DFT results

- TcTh2N3 [Immm, orthorhombic]: r2SCAN meta-GGA D_calc 11.20 g/cc, signed distance to the hull of all other phases (positive above) 8 meV per atom, cohesive energy of the solid 6.89 eV atom⁻¹, N(E_F) 0.15 per eV per atom
- TlPb3Se4 [Pm-3m]: r2SCAN meta-GGA D_calc 8.17 g/cc, signed distance to the hull of all other phases (positive above) 21 meV per atom, cohesive energy of the solid 3.16 eV atom⁻¹, N(E_F) 0.26 per eV per atom
- NiSrSi3 [I4mm, tetragonal]: r2SCAN meta-GGA D_calc 4.50 g/cc, signed distance to the hull of all other phases (positive above) 15 meV per atom, cohesive energy of the solid 4.54 eV atom⁻¹, N(E_F) 0.31 per eV per atom
- Ti7Cd5PbO20 [P1, triclinic]: DFT-LDA D_calc 6.59 g/cc
- InHgMg [I4mm, tetragonal]: r2SCAN meta-GGA D_calc 8.31 g/cc, cohesive energy of the solid 1.62 eV atom⁻¹, N(E_F) 0.353 per eV per atom
- cubic Sn2K2O3: r²SCAN+rVV10 D_calc 4.26 g/cc, signed distance to the hull of all other phases (positive above) -50 meV per atom, cohesive energy of the solid 4.11 eV atom⁻¹ [lab value: Sn2K2O3 (rhombohedral, R-3m): density 3.98 g/cm³]
- La2C2I [P3121, trigonal]: r2SCAN meta-GGA D_calc 5.90 g/cc, signed distance to the hull of all other phases (positive above) 49 meV per atom, cohesive energy of the solid 5.73 eV atom⁻¹, N(E_F) 0.42 per eV per atom
- cubic GeTe [Fm-3m, cubic]: optB86b-vdW D_calc 6.25 g/cc, signed distance to the hull of all other phases (positive above) 14 meV per atom [lab value: density 6.16 g/cm³ (cubic, 298 K)]